In4AlPSb4 (P4mm)
functional: DFT (r2SCAN)
electronic DOS in a window of about ±0.2 eV centered on the Fermi energy: 0.398 states/eV per atom